[PET-OMAD-S (machine-learned potential)] tetragonal BaSrF4 [P4/mmm]: transverse elastic wave velocity in the polycrystal = 2.384 km s⁻¹, elastic Debye temperature θD = 305.1 K